Computed values

When CuCNS (P63mc) (-4.5% uniaxial strain along [11-20]) is calculated with mBEEF (remark: doubtful), the electron band mass is 0.86 mₑ.